transition-state theory on HSE06-D3(BJ)//r²SCAN+rVV10 with a ωB97M-V cluster correction predicts that the reaction Si-H* + VCl4 → Si-VCl3* + HCl (ligand exchange on a hydrogen-ended surface) on Si(100)-(2×1), with one H on each dimer atom (1.18 nm² cell) (remark: not checked against measurements) has a log10 of the rate constant in s⁻¹ from the adsorbed state at 300 °C of 0.8 and a log10 of the rate constant in s⁻¹ from the adsorbed state at 400 °C of 2.5. r2SCAN predicts that Al migration along the hcp Ru (10-11)[1-210] symmetric tilt GB (remark: this method missed its lab check) has an energy of substitutional Al relative to the lowest-energy Al configuration there of 0.00 eV and an energy of the Al–vacancy complex on Ru sites above the most stable Al configuration there of 1.96 eV. r²SCAN+rVV10 predicts that Re_6 on clean GaAs(110) (energetically preferred 3D or upright adsorption geometry) (remark: may include a change of the surface itself) has a shortest Re-Re bond length in the cluster of 2.42 Å, a shortest bond length to surface As of 2.52 Å, a qB(cluster) of 0.64 e, a ms of the cluster (Hirshfeld, net) of 1.4 μ_B and an energy to detach the cluster from the support with its shape held frozen (positive if bound) of 9.84 eV. r²SCAN molecular dynamics predicts that the O recoil in HfO2 (monoclinic baddeleyite, a < b < c, β = 99°, PKA coordinated by 3 Hf, 192-atom supercell at 0 K, recoil direction about 3° from [010] and 40° from the direction to a bonded neighbor, impact parameter 1.2 Å to the O atom 2.5 Å ahead, single trajectory at a PKA energy of 22.6 eV) has a recoil atom displacement after 314.28 fs of 3.75 Å, a recoil atom displacement after 468.03 fs of 3.81 Å and a recoil atom displacement after 704.27 fs of 3.83 Å. LAK ΔSCF on r²SCAN geometries predicts that an O atom (bonded to 1 Si at 1.64 Å and 2 W at 2.07 to 2.20 Å; 2.5 Å from the defect's centre; 1.6 Å into the amorphous SiO2 from the electrode's outer plane) at a W vacancy (in the electrode's outer plane) in a stack of W(110)/a-SiO2/W(110) (+1.8 O/nm²) (remark: atoms' shifts narrowly missed their lab check; one small model of the interface; the stack has a lower, rebuilt form) has an O 1s core-level shift relative to the same atom in the defect-free structure of -0.40 eV. PBEsol predicts that Mg-doped Σ5 (001) twist grain boundary in fcc Ir (Γ = 1/0.74 atoms/nm²) (remark: the same calculation in r2SCAN missed its lab check) has a lowest segregation energy, referenced to a substitutional site in bulk Ir (negative values favour segregation) of -0.55 eV. ωB97M-V/SMD//B3LYP-D4 gives aqueous H2O attack, assisted by H3PO4, on the Si-O bond of the Si(CH2Cl)(CH3)2-OSiH3 cluster (silylated oxide or low-k film model) (direct mechanism with no adduct intermediate, 3 additional explicit waters, etchant concentration 1 mol/L) (remark: this method missed its lab check) a contribution of the gas-phase electronic energy to Δ‡G at T = 25 °C of 82.4 kJ mol⁻¹, a continuum solvation contribution to ΔG‡ at 25 °C of -33.0 kJ mol⁻¹, a contribution of the zero-point energy change to the free energy of activation at 25 °C of -0.6 kJ mol⁻¹, a thermal enthalpy contribution to ΔG‡ at 25 °C of 1.5 kJ mol⁻¹ and an entropic barrier −TΔS‡ at 25 °C of 53.3 kJ mol⁻¹. r²SCAN (VASP) gives B substituting for Ga at the (111) coherent twin boundary in GaP (F-43m, cubic) (rotational twin, defect charge q = 0) a boron Bader net charge at the nearest site to the fault plane of 0.5 e, a minimum B–P separation for the site nearest the fault plane of 2.070 Å, an off-center displacement of B at the site closest to the fault plane of 0.01 Å, a net atomic charge of B from Bader analysis, far from the fault of 0.5 e, a shortest B–P bond length far from the fault of 2.066 Å and a distance of the B atom from its ideal site in the bulk-like region far from the fault of 0.00 Å.